Mo (Im-3m, no. 229), substitutional Ge solute on the Mo site at a coherent (112) twin boundary
functional: r²SCAN
net atomic charge of Ge from Bader analysis, site nearest the fault plane: -0.58 e
dNN(Ge), site closest to fault plane: 2.746 Å
net atomic charge of Ge from Bader analysis, far from the fault: -0.57 e
dNN(Ge) far from the fault: 2.749 Å
ΔV_rel at a site remote from the fault plane: -1.4 Å3

bare RuAl(110), Al atom (bonded to 3 Cl, and to 2 Ru and Al of the surface) of intact adsorbed AlCl3, coverage 1.00 per nm²
functional: r²SCAN ΔSCF on r²SCAN+rVV10 geometries
remark: not checked against measurements; at best metastable, as a reacted form is lower
work-function-corrected Al 2p3/2 binding energy shift vs. Al with 3 bonded Cl neighbours in AlCl3 vapour (Φ of the adsorbate-free surface added): -3.97 eV
Al 2p3/2 binding-energy shift excluding final-state relaxation, with the pre-adsorption surface work function added (reference: Al bonded to 3 Cl in gas-phase AlCl3): -1.15 eV
Al 2p3/2 binding-energy shift due to final-state effects, relative to aluminum bonded to 3 chlorine atoms in gaseous AlCl3, after adding the work function of the surface without adsorbates: -2.82 eV

Ru_n (n = 2) on bare rutile-phase TiO2(110), lowest form found, unreacted with the surface
functional: rev-vdW-DF2
remark: the same calculation in r2SCAN+rVV10 missed its lab check; depends on the slab's thickness
binding energy per atom relative to isolated adatoms (positive = bound): 1.30 eV
energy cost of splitting off one atom as an isolated adatom: 2.59 eV
energy per atom above the bulk-metal reference: 3.11 eV
cohesive energy per atom of the adsorbed cluster, including its bonding to the surface, vs. free atoms (positive = bound): 4.05 eV

α-cristobalite SiO2(101) with 4.9 NH2 per nm², etch step (*O)3Si(NH2) + HF(g) + NH3(g) → (*O)2SiF(NH2) + *OH + NH3(g) (HF breaking the Si-O back bond, with NH3 as the proton's relay), 1.63 nm² cell
functional: HSE06-D3(BJ)//r²SCAN+rVV10 with a CCSD(T) cluster correction
remark: not checked against measurements; the surface is metastable, as it has a lower form
total adsorption energy of the two co-adsorbed reactants (negative for exothermic adsorption): -1.08 eV
ΔE (separated reactants → separated products): 0.17 eV
reaction energy from separated reactants to adsorbed products: -0.14 eV

Au (Fm-3m), Al migration by the vacancy mechanism, path: the lowest for long-range travel, on Au's site, paired with a vacancy of Au
functional: r²SCAN
remark: a rival form or path lies close; the same calculation in PBEsol missed its lab check
volume of migration, defined as +∂Em/∂p: 3.5 Å3
biaxial strain sensitivity of the activation energy for migration, (111) plane, tension positive, signed minimum over orientations: -36 meV/%
rate of change of the diffusion barrier with equibiaxial tensile strain in the (111) plane, highest value over orientations: 0 meV/%
lowest (signed) strain coefficient of the migration energy among orientations, under uniaxial tension along [100]: -27 meV/%
(∂Em/∂ε)_max over orientations, uniaxial stress along [100], tension positive: 10 meV/%

Si, substitutional Al adjacent to substitutional Sb, charge 0, atom: Si with 3 Si at 2.34 Å and 1 Al at 2.40 Å, 2.4 Å from the defect
functional: r²SCAN ΔSCF
remark: such values missed their lab check; one k-point can split like atoms by about 0.3 eV; the frozen core may make Si's shifts 10 to 20% too large
Si 2p binding energy shift with respect to the pristine bulk: -0.54 eV
Si 2p initial-state CLS vs. defect-free bulk: -0.55 eV
core-hole screening component of the silicon 2p XPS chemical shift vs. the defect-free crystal: 0.01 eV

a-InGaZnO (In:Ga:Zn = 2:1:3), O atom (bonded to 3 In and 1 Zn; 2.99 Å from the defect) at interstitial H (charge -1; as a hydroxyl; nearest metals Zn at 2.5 Å, Zn at 2.6 Å, In at 2.7 Å, In at 2.9 Å and Zn at 2.9 Å)
functional: LAK on r²SCAN geometries
remark: such values missed their lab check; a learned potential made the glass; it may ionize in a larger cell; metals trap two of the electrons, and in HSE06 such forms are almost never as stable as charge +1
¹⁷O quadrupole coupling constant (C_Q): -2.28 MHz

oxygen vacancy near the a-Hf0.5Zr0.5O2/a-SiO2 interface, 5.6 Å into the amorphous Hf0.5Zr0.5O2 from interface 1, at a site bonded to 3 Zr
functional: HSE
remark: one site in one model
net spin magnetic moment in charge state +1: 1 μB
smallest Zr-Zr interatomic distance across the vacant site (charge state +1): 3.01 Å
Hirshfeld spin population of the most spin-polarized atom, Zr, charge state +1: 0.39 μB